First-principles data

r²SCAN+rVV10 run on Mn2CoPd2Ni3 (Pmm2, no. 25), neutral V_Mn (next to 2 Co, 4 Ni and 6 Pd), 32-atom cell, from the pure elements (remark: doubtful: it includes the strain energy of another functional's geometry) finished: formation energy E_f = 2.62 eV
r2SCAN run on InAl5P3As3 (P3m1), neutral In-on-Al antisite (site 3 of 5), 36-atom cell, from the pure elements finished: formation energy E_f = 1.12 eV
r2SCAN run on MgZn5S5Se (Cm, no. 8), neutral V_S (site 4 of 5), 36-atom cell, from the pure elements finished: formation energy E_f = 4.22 eV
PET-OMat-S (machine-learned potential) run on YScN2 (R-3m), neutral N vacancy, 28-atom cell, from the pure elements finished: formation energy E_f = 3.27 eV
PBEsol run on Al3NP2 (P3m1), neutral P-on-Al antisite (site 1 of 6), 48-atom cell, from the pure elements finished: formation energy E_f = 1.99 eV
vdW-DF2 run on Sn6GeSi3 (R3m, no. 160), neutral V_Si (next to 3 Si and 1 Sn), 30-atom cell, from the pure elements (remark: doubtful: it includes the strain energy of another functional's geometry) finished: formation energy E_f = 0.53 eV
HSE06 run on Ga6AlAsSb6 (R3m, no. 160), neutral As_i, 42-atom cell, from the pure elements (remark: doubtful: it includes the strain energy of another functional's geometry) finished: formation energy E_f = 2.70 eV
r2SCAN run on MgPd6Zn5 (Cmmm, no. 65), neutral V_Zn (site 3 of 3), 36-atom cell, from the pure elements finished: formation energy E_f = 1.54 eV
LDA run on Mg2PbSnS4 (P2/m), neutral Sn interstitial, 32-atom cell, from the pure elements (remark: doubtful: it includes the strain energy of another functional's geometry) finished: formation energy E_f = 2.66 eV
HSE06 run on Pt3NiAl4 (P4/mmm, no. 123), neutral V_Pt (8-fold site), 32-atom cell, from the pure elements (remark: doubtful: it includes the strain energy of another functional's geometry) finished: formation energy E_f = 1.57 eV
HSE06 run on Nb3WV2C6 (Pm, no. 6), neutral v_V (site 1 of 2), 24-atom cell, from the pure elements (remark: doubtful: it includes the strain energy of another functional's geometry) finished: formation energy E_f = 4.72 eV
r²SCAN+SOC run on Pd2CuIn4 (R-3m, no. 166), neutral Cu_Pd, 28-atom cell, from the pure elements (remark: doubtful: it includes the strain energy of another functional's geometry) finished: formation energy E_f = 1.04 eV